## the reaction cyclo[CH2CHCHCHCHCH]* → C6H6* + H* on Mo(111)
RPBE//rev-vdW-DF2 results
remark: not checked against measurements
reaction energy with each species adsorbed separately: -0.50 eV

## reaction tmm* + O* → CH2C(CH)CH2* + OH* on Ru(0001), tmm: trimethylenemethane
r2SCAN+rVV10//rev-vdW-DF2 results
remark: not checked against measurements
reaction energy with each species adsorbed separately: 0.95 eV

## the reaction CH2C(O)CHC(CH2)O* → CH2C(O)CHC(CH)O* + H* on Rh(111) precovered with 6.0 O per nm², 1.01 nm² cell
optB88-vdW//rev-vdW-DF2 results
remark: not checked against measurements
reaction energy with each species adsorbed separately: 1.05 eV

## Si(100) (2×1) reconstructed surface with every dimer atom capped by one H, reaction SiH4 → SiH3* + H* (opening one of the surface's Si-Si bonds), 1.18 nm² periodic slab model
ωB97M-V//r2SCAN+rVV10 results
remark: not checked against measurements
reaction energy to the adsorbed products, relative to the separated reactants: -0.28 eV

## a-SiO2 with a surface OH coverage of 4.1 per nm², reaction O-[C8H11O2Si]* + Hf(NMe2)4 → O-Hf(NMe2)3* + [C8H11O2Si]NMe2 (Hf(NMe2)4 = tetrakis(dimethylamido)hafnium) at a full inhibitor layer of trimethoxy(phenyl)silane (bound by SiPh(OMe)3 + H* → SiC8H11O2* + CH4O; 2.1 per nm²), less one molecule per cell,, 1.45 nm² periodic slab model
ωB97M-V//r2SCAN+rVV10 results
remark: not checked against measurements; one patch of a glass that a learned potential made; the reference layer relaxed to a lower form; the slab has a lower form
reaction energy to the adsorbed products, relative to the separated reactants: -0.60 eV
overall reaction energy, separated reactants to separated products: -0.11 eV

## reaction Ir(cyclo[CCH2CH2CHCHCH2CH2CH])(EtCp)* → Ir(EtCp)* + cyclo[CCH2CH2CHCHCH2CH2CH]* on Ir(111)
RPBE//rev-vdW-DF2 results
remark: this method puts whole depositions too far uphill
reaction energy with each species adsorbed separately: -0.43 eV